Calculated properties

amorphous InGaZnO4 (cooled at 3 K/ps), O atom (bonded to 1 In and 2 Ga at 1.81 to 2.15 Å), defect-free, quenched sample 5; r2SCAN meta-GGA (remark: such values missed their lab check; a learned potential made the glass); NQCC C_Q for ¹⁷O: 5.17 MHz; asymmetry parameter η of the electric field gradient tensor: 0.48